LiAu5 in F-43m, no. 216 by DFT (PBEsol) → average volume per atom 18 Å^3/atom
TiSnS4 in I-4, on the lattice of ZrSnS4 by GLLB-SC → theoretical smallest valence-to-conduction band gap at the same k-point 2.261 eV
B2 NiAl in Pm-3m by DFT (PBE) → N(E) within ~0.4 eV of E_F 0.426 states/eV per atom
CsAu in Pm-3m, no. 221, biaxially strained by +0.5% in the (001) plane by DFT (PBEsol) → arithmetic mean of the Voigt and Reuss shear moduli 8.18 GPa, VRH-averaged elastic modulus E 20.79 GPa, strain energy E_s 0.038 meV/atom, avg. in-plane stress (+ = tension) 0.107 GPa, Poisson's ratio (Voigt–Reuss–Hill average) 0.270